DFT results

When the (110) facet of CsCl-type RuSi, Ru/Si-terminated, with adsorbed NH2 (lateral cell area: 0.97 nm²) is calculated with RPBE//rev-vdW-DF2 (remark: not checked against measurements), the integral formation energy per adsorbate at 14.4 nm⁻², NH3(g)/H2(g) references is 0.92 eV.